[r²SCAN ΔSCF on r²SCAN+rVV10 geometries] Ir(111)-(2×2)-O (θ = 1/4, fcc sites), surface Ir atom (bonded to 9 Ir, and to F of the adsorbate; 1.3 Å below the adsorbate-free surface's top heavy atom) beside intact adsorbed CF3, 0.98 nm⁻² coverage (remark: its lab check passed, but had no case like this; a bond of the surface opens): core-level Ir 4f7/2 binding energy (from the Fermi level, calibrated to one measured line) = 60.30 eV, core-level Ir 4f7/2 binding-energy shift (relative to the substrate's own line) = -0.50 eV, initial-state part of the Ir 4f7/2 shift (relative to the substrate's own line) = -0.46 eV, final-state (screening) part of the Ir 4f7/2 shift (relative to the substrate's own line) = -0.04 eV